DFT results

[a dielectric-dependent hybrid+SOC] β-Al0.75Ga1.25O3/β-In0.25Ga1.75O3 on β-Ga2O3(001): ΔE_c (β-In0.25Ga1.75O3 relative to β-Al0.75Ga1.25O3) = -0.815 eV, theoretical band gap E_g of β-Al0.75Ga1.25O3 = 5.71 eV, theoretical band gap E_g of β-In0.25Ga1.75O3 = 4.86 eV
[r2SCAN+rVV10 with HSE06 band edges] Cc Cu2GeS3(010) on Fd-3m Y2Ti2O7(110): ΔE_v (Cu2GeS3 relative to Y2Ti2O7) = 2.27 eV, ΔE_c (Cu2GeS3 relative to Y2Ti2O7) = -1.00 eV
[r2SCAN+rVV10] MoTe2 (001) [P21/m] grown on NaHoS2 (0001) [R-3m]: closest atomic contact across the interface = 3.12 angstrom, interface dipole potential step ΔV = 1.31 eV
[r2SCAN+rVV10] MgS (100) [Fm-3m] grown on InP (100) [F-43m]: interfacial work of separation = 0.447 J/m2, closest atomic contact across the interface = 2.68 angstrom, interface dipole potential step ΔV = -0.701 eV
[r2SCAN+rVV10 with HSE06 band edges] Pt (110) [Fm-3m]/Hg2GeSe4 (001) [I-4], lattice match 2 (remark: this method failed a lab check: a barrier's change between two metals on one substrate): Φ_Bn = 0.216 eV, Φ_Bp = 0.905 eV
[r2SCAN+rVV10] P63/mmc Mg(0001) on R-3m Sb2Te3(0001): closest atomic contact across the interface = 2.89 angstrom, interface dipole potential step ΔV = -0.402 eV
[HSE06 with r2SCAN's spin-orbit shift] LaOBr/ZrS3 heterobilayer: theoretical band gap E_g of ZrS3 = 2.01 eV, theoretical band gap E_g of LaOBr = 5.54 eV
[r2SCAN+rVV10] As2Se3 (010) [P21/c] grown on Mg3NF3 (100) [Pm-3m]: interfacial work of separation = 0.468 J/m2, closest atomic contact across the interface = 2.82 angstrom, interface dipole potential step ΔV = 0.459 eV
[r2SCAN+rVV10 with HSE06 band edges] Sc4C3 (110) [I-43d]/PbSe (110) [Fm-3m] heterojunction: ΔE_v (Sc4C3 relative to PbSe) = 0.633 eV, ΔE_c (Sc4C3 relative to PbSe) = 1.29 eV
[r2SCAN+rVV10 with HSE06 band edges] Ag (100) [Fm-3m]/CaZrO3 (010) [Pnma] (remark: this method failed a lab check: a barrier's change between two metals on one substrate): Φ_Bn = 2.11 eV, Φ_Bp = 3.52 eV
[r2SCAN+rVV10] ZrTe3 (10-1) [P21/m] grown on Sb2S3 (100) [Pnma] (remark: this method failed a lab check: work of separation): interfacial work of separation = 0.392 J/m2
[r2SCAN+rVV10] ZrSi2 (010) [Cmcm] grown on Nd2O2Te (103) [I4/mmm], lattice match 4: closest atomic contact across the interface = 2.11 angstrom, interface dipole potential step ΔV = 0.607 eV